Computed values

r²SCAN predicts that Nb5Ni2 in No. 139 (P = 16 GPa) has a volume of 14.8 Å³ per atom.